Simulation summary

| Formula | Space group | Theory | Remark | Heat of formation [eV/atom] | observed |
|---|---|---|---|---|---|
| L12 AuNi3 | - | MACE-MPA-0 (machine-learned potential) | - | 0.1 | - |
| AuAgO8Br2 | R3m | PBE+D3 | doubtful: it includes the strain energy of another functional's geometry | 0.5 | - |
| CaBaSi4 | No. 10 | GGA-PBE | - | -0.3 | - |
| Nb2HfC3 | No. 12 | SevenNet-l3i5 (machine-learned potential) | - | -0.7 | - |
| Hf3Si4Ge7 | Cm | PET-OMat-S (machine-learned potential) | - | 0.0 | - |
| Cr4FeZnS8 | No. 216 | GGA-PBE | not the ground state; doubtful: it includes the strain energy of another functional's geometry | -0.7 | - |
| 3R β-diindium triselenide | - | PBE+rVV10L | doubtful: it includes the strain energy of another functional's geometry | -0.5 | In2Se3 (phase not stated): formation enthalpy -82 kcal/mol (298 K) |
| BiScO3 | No. 8 | GGA-PBEsol | doubtful: it includes the strain energy of another functional's geometry | -2.3 | - |
| HfTiCr2N4 | P2/m | GGA-PBE | doubtful: it includes the strain energy of another functional's geometry | -1.0 | - |
| cubic perovskite sodium antimonate | - | GGA-PBEsol | - | -1.5 | - |
| titanium orthosilicate (TiSiO4) | No. 216 | GGA-PBEsol | - | -2.9 | - |
| NbZrN2 | No. 166 | LDA | doubtful: it includes the strain energy of another functional's geometry | -1.8 | - |